Computed values

## thermal ALD process for NbSi₂ with NbI₅ as the first precursor and SiH₃Cl as the second reactant on Si-terminated NbSi₂(101̄2), doses: 10 Pa for 2 s then 100 Pa for 10 s, with 5 s purges
a mean-field microkinetic model on rev-vdW-DF2 (worse than guessing on published processes) results
remark: this model missed its lab check; saturation is unsure, as dense layers rebuild the surface; etching; that may be false, as this functional puts deposition too far uphill; the amount may depend on the film's assumed reach
net Nb growth per cycle (200 °C): -5.0 atoms/nm²
net Si growth per cycle (200 °C): -10 atoms/nm²
net Nb growth per cycle (300 °C): -5.0 atoms/nm²
net Si growth per cycle (300 °C): -10 atoms/nm²
net Nb growth per cycle (400 °C): -5.0 atoms/nm²
net Si growth per cycle (400 °C): -10 atoms/nm²